| Compound | Symmetry | Method | Result |
|---|---|---|---|
| Zn7Ga5 | C2/m | DFT (r2SCAN) | C46 -0.7 GPa |
| PtAg₁₅ | P-6m2, No. 187 | DFT (r2SCAN) | ε1 at 633 nm -14; imaginary part of the relative permittivity at 633 nm 6.2 |
| BaCrO₄ | Pnma, No. 62 | DFT (r2SCAN) | splitting of the top two valence bands 0.00 eV |
| C₁₀H₁₃ClN₆O₃ | P-1, No. 2 | r²SCAN+rVV10 | average Bader charge of C 0.83 e; average Bader charge of H 0.29 e; average Bader charge of O -1.14 e; average Bader charge of N -1.31 e; average Bader charge of Cl -0.77 e |
| SrEu₂I₆ | P-31m, No. 162 | r²SCAN+rVV10 | separation of the two highest valence bands in the VBM spin channel 0.00 eV; depth of the opposite-spin valence-band top below the VBM 2.58 eV |
| Cs₃Sr₂Cl₇ | I4/mmm, No. 139 | hybrid DFT (HSE06) | calculated energy gap 6.32 eV |
| Na2Sc2TiSe6 | C2/m | DFT (r2SCAN) | electron effective mass along the a axis 1.0 m_e; electron effective mass along the b axis 1.2 m_e; effective electron mass along c* 3.5 m_e |
| Y3Fe2Al3O12 | Ia-3d | hybrid DFT (HSE06) | calculated energy gap 4.22 eV |